DFT results

Crystal & Space group & System & Functional & Remark & Surface formation energy [J m-2] & expt. \\
\hline
hcp Lu & - & (11-20) surface, t_film = 10.5 Å & GGA-PBE & - & 1.13 & - \\
AgCa & Cmcm, No. 63 & (001) surface, t_film = 7.0 Å & WC & doubtful: it includes the strain energy of another functional's geometry & 0.80 & - \\
Al2InSb3 & P3m1, No. 156 & (11-20) surface, t_film = 8.9 Å & GGA-PBEsol & - & 0.53 & - \\
NiSi & Pmmn & (010) surface, 9.8 Å film & LDA & doubtful: it includes the strain energy of another functional's geometry & 2.21 & - \\
vacancy-ordered double perovskite SnCs2Br6 & - & (111) surface, t_film = 18.7 Å & RPBE & doubtful: it includes the strain energy of another functional's geometry & -0.01 & - \\
aragonite-type LaBO3 & - & (010) surface, t_film = 10.2 Å & SevenNet-l3i5 (machine-learned potential) & - & 1.07 & - \\
AlSb & F-43m & (110) surface, 17.4 Å film & WC & doubtful: it includes the strain energy of another functional's geometry & 0.64 & - \\
GeSiCSn & P3m1, No. 156 & (11-20) surface, t_film = 5.6 Å & r²SCAN & doubtful: it includes the strain energy of another functional's geometry & 1.13 & - \\
SnTiO4 & Cmmm, No. 65 & (010) surface, t_film = 13.3 Å & GGA-PBEsol & - & 0.79 & - \\
Mg2Na2SbAs & Pmma, No. 51 & (110) surface, t_film = 9.0 Å & PET-MAD-S 1.6 (machine-learned potential) & - & 0.59 & - \\
LiFeAs & P4/nmm & (100) surface, 5.7 Å film & GGA-PBEsol & doubtful: it includes the strain energy of another functional's geometry & 1.32 & - \\
AlGaBAs3 & P3m1, No. 156 & (11-20) surface, t_film = 9.6 Å & PET-OMat-S (machine-learned potential) & - & 0.44 & - \\
B2 CoGa & Pm-3m & (110) surface, 8.1 Å film & MACE-MPA-0 (machine-learned potential) & - & 1.48 & - \\
Cu2Ca3O4Cl2 & I4/mmm, No. 139 & (101) surface, t_film = 11.4 Å & SevenNet-l3i5 (machine-learned potential) & - & 0.75 & - \\
PtHfSi & Pnma, No. 62 & (001) surface, t_film = 11.2 Å & vdW-DF2 & doubtful: it includes the strain energy of another functional's geometry & 1.83 & - \\
Al4GeO8 & C2/m, No. 12 & (001) surface, t_film = 22.9 Å & GGA-PBE & - & 1.41 & - \\
W3GeSi5 & Fmm2, No. 42 & (010) surface, t_film = 6.9 Å & LDA & doubtful: it includes the strain energy of another functional's geometry & 2.64 & - \\
marcasite LiO2 & Pnnm & (001) surface, 3.9 Å film & GGA-PBEsol & doubtful: it includes the strain energy of another functional's geometry & 0.36 & - \\
CuCaP & P63/mmc, No. 194 & (11-20) surface, t_film = 8.1 Å & GGA-PBEsol & doubtful: it includes the strain energy of another functional's geometry & 1.19 & - \\
VO2(R) & - & (100) surface, t_film = 9.1 Å & GGA-PBE & doubtful: it includes the strain energy of another functional's geometry & 0.44 & - \\
AlYLuMg & F-43m, No. 216 & (110) surface, t_film = 10.2 Å & PET-OMat-S (machine-learned potential) & - & 1.00 & - \\
SnAuY & P63mc, No. 186 & (10-10) surface, t_film = 4.1 Å & r²SCAN & doubtful: it includes the strain energy of another functional's geometry & 1.27 & - \\
LaSiGeTaO8 & I-4m2 & (100) surface, 10.4 Å film & SevenNet-l3i5+D3(BJ) (machine-learned potential) & - & 0.83 & - \\
KF & Fm-3m, No. 225 & (001) surface, t_film = 16.3 Å & GGA-PBEsol & - & 0.26 & - \\
In3Ga2P3As2 & Cm & (010) surface, 6.2 Å film & GGA-PBE & - & 0.58 & - \\
CdAu3 & Pm-3m, No. 221 & (111) surface, t_film = 7.3 Å & PET-MAD-S 1.6 (machine-learned potential) & - & 0.77 & - \\
fcc Ni & - & (111) surface, t_film = 8.0 Å & PW91 & - & 1.89 & Ni (Fm-3m): mean surface energy = 1.94 J/m² (at melting point, in vacuum, zero creep) \\
Al5InN6 & P31m & (10-10) surface, 14.4 Å film & r²SCAN & doubtful: it includes the strain energy of another functional's geometry & 2.30 & - \\
B2 CoHf & - & (110) surface, t_film = 8.8 Å & GGA-PBEsol & - & 1.82 & - \\
zinc-blende CdTe & F-43m, No. 216 & (110) surface, t_film = 9.4 Å & r²SCAN+D4 & - & 0.34 & - \\
CuPt-ordered AlInP2 & - & (11-20) surface, t_film = 10.1 Å & GGA-PBEsol & doubtful: it includes the strain energy of another functional's geometry & 0.78 & - \\
Al2O3 & R3m & (11-20) surface, 9.0 Å film & rigid-ion Morse (force field) & - & 2.47 & Al2O3 (phase not stated): mean surface energy = 0.905 J/m² (face) \\